Calculated properties

With transition-state theory on rev-vdW-DF2//r²SCAN+rVV10, we obtain for MoO2Cl2 adsorbed on a full inhibitor layer of acetylacetone (enol) (bound by Hacac → C5H7O2* + ½ H2; 2.7 per nm²), less one molecule per cell, on bare tungsten(110) (slab cell with a surface area of 1.48 nm²) (remark: not checked against measurements; its electronic state is in doubt; with estimated vibrations) a Arrhenius activation energy of molecular desorption (400 °C) of 4.82 eV, a log10 of the rate constant of molecular desorption in s⁻¹ (250 °C) of -28.5, a log10 of the rate constant of molecular desorption in s⁻¹ (400 °C) of -18.1 and a log10 of the rate constant of molecular desorption in s⁻¹ (550 °C) of -11.5.

Calculations on (cyclopentadienyl)tris(dimethylamido)hafnium adsorbed on a full inhibitor layer of butylphosphonic acid (bound by BuPO3H2 + OH* → PC4H10O3* + H2O; 3.4 per nm²), less one molecule per cell, on amorphous SiO2 with 4.1×10¹⁴ OH/cm² (slab cell with a surface area of 1.45 nm²) with transition-state theory on HSE06-D3(BJ)//r²SCAN+rVV10 (remark: not checked against measurements; one patch of a glass that a learned potential made; the slab has a lower form; with estimated vibrations) yield a Arrhenius activation energy of molecular desorption (250 °C) of 0.98 eV, a log10 of the rate constant of molecular desorption in s⁻¹ (150 °C) of 7.4, a log10 of the rate constant of molecular desorption in s⁻¹ (250 °C) of 9.7 and a log10 of the rate constant of molecular desorption in s⁻¹ (350 °C) of 11.2.

With transition-state theory on ωB97M-V//r²SCAN+rVV10, we obtain for (2,4-dimethylpentadienyl)(ethylcyclopentadienyl)ruthenium adsorbed on amorphous HfO2 with 6.7×10¹⁴ OH/cm² (slab cell with a surface area of 1.19 nm²) (remark: not checked against measurements; one patch of a glass that a learned potential made) a Arrhenius activation energy of molecular desorption (250 °C) of 1.42 eV, a log10 of the rate constant of molecular desorption in s⁻¹ (150 °C) of 1.1, a log10 of the rate constant of molecular desorption in s⁻¹ (250 °C) of 4.3, a log10 of the rate constant of molecular desorption in s⁻¹ (350 °C) of 6.5 and a log10 of the rate constant of molecular desorption in s⁻¹ (450 °C) of 8.1.

With transition-state theory on optB88-vdW//r²SCAN+rVV10, we obtain for bis(ethylcyclopentadienyl)ruthenium adsorbed on a full inhibitor layer of butanal (bound by butanal → C4H7O* + ½ H2; 3.8 per nm²) on bare ruthenium(0001) (slab cell with a surface area of 1.57 nm²) (remark: not checked against measurements; with estimated vibrations) a Arrhenius activation energy of molecular desorption (250 °C) of 0.85 eV, a log10 of the rate constant of molecular desorption in s⁻¹ (150 °C) of 8.1, a log10 of the rate constant of molecular desorption in s⁻¹ (250 °C) of 10.0 and a log10 of the rate constant of molecular desorption in s⁻¹ (350 °C) of 11.3.